DFT results

At the r²SCAN+rVV10 level, TaS2 (tantalum sulfide) [No. 194] shows a net magnetisation M of the isolated layer of 0.70 μB per formula unit, a layer thickness d (between outermost atomic centres) of 3.11 Å, a single-layer strain on separation from the parent crystal of 0.0 %, an interlayer distance in the bulk crystal of 6.68 Å and a shortest interlayer contact distance d_min of 3.56 Å. At the r²SCAN with HSE06 band edges level, F at the O position (F_{O}) in LaYZn2As2O2 [No. 99] shows a (+/0) defect level above the top of the valence band of 1.57 eV and a donor ionization energy (+/0) of 0.01 eV. According to HSE06 hybrid DFT, a disordered solid solution of Cu0.333Ag2.667AsS4 [No. 31] has a calculated bowing parameter b of the energy gap of 0.23 eV. At the DD-RSH-CAM level, Li at the Cd position (Li_{Cd}) in Mg2CdSe3 (magnesium cadmium selenide) [No. 9] (remark: further charges may be stable) shows a (+/-) defect level above the top of the valence band of 0.94 eV and a (+/-) defect level below the bottom of the conduction band of 2.73 eV. According to r2SCAN meta-GGA, Zn at the In position complexed with a P antisite on the In site (Zn_{In}–P_{In}) in zincblende InP has a binding energy of the complex for P_{In}[2+] + Zn_{In}[-] ⇌ (P_{In}-Zn_{In})[+] (positive if bound) of 0.55 eV, a binding energy of the complex for P_{In}[+] + Zn_{In}[-] ⇌ (P_{In}-Zn_{In})[0] (positive if bound) of 0.33 eV and a binding energy of the complex for P_{In}[0] + Zn_{In}[-] ⇌ (P_{In}-Zn_{In})[-] (positive if bound) of 0.06 eV. According to r²SCAN+U, a (1 0 0)-oriented surface of Ca3MnFe2O8 (calcium manganese iron oxide) [No. 4] (terminated by half a layer of O, with O beneath) has a shift of the outer O atoms toward the vacuum, relative to the slab midplane of -0.33 Å. At the HSE06 hybrid DFT level, a (1 1 0)-oriented surface of Cd4OS3 [No. 31] (S-terminated, with Cd and S beneath, from the bulk band edges) shows a CBM depth below vacuum of 5.10 eV. According to HSE06 hybrid DFT, a Sr monovacancy (V_{Sr}) in intermetallic SrMg2Bi2 [No. 164] has an acceptor ionization energy (0/-) of 0.02 eV, a (0/-) defect level below the bottom of the conduction band of 1.10 eV, a (-/2-) defect level above the top of the valence band of 0.08 eV and a (-/2-) defect level below the bottom of the conduction band of 1.04 eV. At the HSE06 hybrid DFT level, Ti at the Hf position complexed with Sc at the Hf position (Ti_{Hf}–Sc_{Hf}) in polar orthorhombic HfO2 [No. 29] (remark: the host may rearrange around Sc_Hf–Ti_Hf(+1)) shows a magnetic moment (q = +1) of 2 Bohr magnetons. According to HSE06 hybrid DFT, the As self-interstitial (As_{i}) in InAsS3 [No. 36] (remark: further charges may be stable) has a (3+/+) defect level above the top of the valence band of 0.85 eV, a (3+/+) defect level below the bottom of the conduction band of 0.64 eV, a (+/-) defect level above the top of the valence band of 1.06 eV and a (+/-) defect level below the bottom of the conduction band of 0.44 eV. According to HSE06 hybrid DFT, a disordered solid solution of CdGe(As1−xPx)2 (x = 0.625) [No. 122] has a calculated band gap of 1.24 eV. According to r²SCAN with HSE06 band edges, Ho on Cu's site in CuMg2GaSe4 [I-42m] (in the growth that favours it most) (remark: further charges may be stable) has a formation energy with the Fermi level at midgap of 1.96 eV. According to r²SCAN+rVV10, an isolated Zn impurity in NiAs-type ScTe (remark: it replaces Te; with a chemical potential of -2.6 eV for the replaced atom) has an enthalpy of solution from the pure element of -0.02 eV. At the r²SCAN+rVV10 with HSE06 band edges level, an O antisite on the Cl site (O_{Cl}) in ScOCl [No. 59] shows an emission FWHM at room temperature for electron capture in charge state 0 of 0.78 eV. At the r²SCAN with HSE06 band edges level, Ho at the In position (Ho_{In}) in CuIn2PS2 [No. 119] (in the growth that favours it most) shows a formation energy with the Fermi level at midgap of 1.44 eV. According to CCSD(T) embedded in RPA+, Co_{i} migration in SiC (4H, +1 charge state, unpaired electrons: 2) (remark: this method missed its lab check) has a migration energy within the (0 0 1) plane of 2.15 eV. According to r2SCAN meta-GGA, a (1 0 0)-oriented surface of CaZr(AsO4)2 [No. 119] (O-terminated, with O and CaZrAs2O4 beneath) has a shift of the outer O atoms toward the vacuum, relative to the slab midplane of -0.10 Å. According to r2SCAN meta-GGA, Sr2CuInO3S [No. 129] has a NN In–O separation of 2.08 Å, a NN Sr–O separation of 2.36 Å and a NN Cu–S separation of 2.43 Å. At the r2SCAN meta-GGA level, a (10-11)-oriented surface of trigonal LaF3 (F-terminated, with half a layer of F, half a layer of F and La beneath) shows a shift of the outer F atoms toward the vacuum, relative to the slab midplane of -0.19 Å. At the r²SCAN+rVV10 with HSE06 band edges level, Zr at the Sc position (Zr_{Sc}) in Na3NdSc2Te6 (sodium neodymium scandium telluride) [No. 12] shows an E_ZPL (hole capture, initial charge 0) of 0.99 eV, a reorganization energy for hole capture by the q = 0 defect of 0.22 eV, an average vibrational quantum for hole capture by a center of charge 0 of 18 meV, a lower bound on the Huang–Rhys factor S for hole capture in charge state 0 of 12.2, a classical barrier for nonradiative hole capture in charge state 0 of 0.65 eV and a peak photon energy emitted if hole capture by the 0 charge state is radiative of 0.76 eV. According to r2SCAN meta-GGA, a (10-11)-oriented surface of intermetallic Sc3Rh4Zn [No. 166] (Zn-terminated, with Rh beneath) has a work function φ of 3.98 eV. At the r²SCAN+U level, a (1 1 0)-oriented surface of Zn2Ni3O8 (zinc nickel oxide) [No. 12] (O-terminated, with O and Zn beneath) shows a position of filled surface states above the valence band edge of 0.27 eV, an empty surface state depth below EC of 0.26 eV and a half the trace of the surface stress tensor (tensile positive) of 1.6 N/m. At the r²SCAN+rVV10 level, a (3 3 1)-oriented surface of antifluorite Na2Te (Na-terminated, with Te beneath) shows a shift of the outer Na atoms toward the vacuum, relative to the slab midplane of -0.07 Å. At the r²SCAN+rVV10 with HSE06 band edges level, Mg at the Cu position (Mg_{Cu}) in KCuS (potassium copper sulfide) [No. 62] (in the growth that favours it most) shows a formation energy (charge +1, Fermi level at VBM) of 1.05 eV, a formation energy (charge 0, Fermi level at VBM) of 2.94 eV and a formation energy (charge -1, Fermi level at VBM) of 5.93 eV. According to r²SCAN with HSE06 band edges, P on Zn's site in NaZnP [P4/nmm] (remark: further charges may be stable) has a ZPL position for electron capture by a center of charge +1 of 0.89 eV, a Franck–Condon shift for electron capture at charge +1 of 0.71 eV, a mean energy of the phonons coupled to electron capture by a center of charge +1 of 9 meV, a lower-bound Huang-Rhys factor for capture of an electron by the defect with charge +1 of 77.0 and a classical barrier for nonradiative electron capture in the +1 charge state of 0.01 eV. According to r²SCAN with HSE06 band edges, Li at the Ag position (Li_{Ag}) in Ag4P2S7 [No. 15] (site 8f at 0.24 0.21 0.66, in the growth that favours it most) has a formation energy with the Fermi level at midgap of 0.07 eV. According to r²SCAN+rVV10, the (0001) surface of Y3C2 [R-3m] (ending in Y over C) has a shift of the outer Y atoms toward the vacuum, relative to the slab midplane of -0.04 Å. At the r²SCAN with HSE06 band edges level, H in an interstitial position (H_{i}) in La3Cu3Sb4 (lanthanum copper antimonide) [No. 220] (in the growth that favours it most) shows a formation energy with the Fermi level at midgap of 1.27 eV. According to HSE06 hybrid DFT, a (0 1 0)-oriented surface of Na3AlP2 (sodium aluminum phosphide) [No. 72] (Na-terminated, with P beneath, from the bulk band edges) has a CBM depth below vacuum of 0.91 eV. At the r²SCAN with HSE06 band edges level, interstitial Li in cubic BaF2 [Fm-3m] (in the growth that favours it most) (remark: further charges may be stable) shows a formation energy (charge +1, Fermi level at VBM) of -5.65 eV and a formation energy (charge 0, Fermi level at VBM) of 2.08 eV. At the r2SCAN meta-GGA level, a Ge monovacancy complexed with B at the Ge position (V_{Ge}–B_{Ge}) in zincblende SiGe (an ordered alloy) (remark: B_Ge–v_Ge(-1) can rearrange into a lower defect; v_Ge(0) can rearrange into a lower defect) shows a binding energy of the complex for B_{Ge}[-] + V_{Ge}[0] ⇌ (B_{Ge}-V_{Ge})[-] (positive if bound) of 0.03 eV. According to r2SCAN meta-GGA, the (100) surface of double perovskite Ba2MgWO6 [Fm-3m] (ending in MgWO4 over O and, on the other side, ending in O over 2 Ba) has an averaged surface energy E_surf of 1.24 J m-2, a position of filled surface states above the valence band edge of 1.06 eV and a mean tensile surface stress τ (in-plane average) of 1.8 N/m.